{"formula": "β-Si3N4(0001) with 6.0 NH2 and 6.0 NH per nm²", "case": "surface N atom (bonded to 2 H and Si, and to Al of the adsorbate; donating an H bond to N; level with the adsorbate-free surface's top heavy atom) beside intact adsorbed AlMe3, coverage 0.67 per nm²", "xc": "r2SCAN+rVV10", "shortest bond length N-H [Å]": 1.02, "longest bond length N-H [Å]": 1.03, "bond length N-Si [Å]": 1.78, "bond length N-Al (to the adsorbate) [Å]": 2.03, "hydrogen-bond length from H to its acceptor (donated to N) [Å]": 1.98}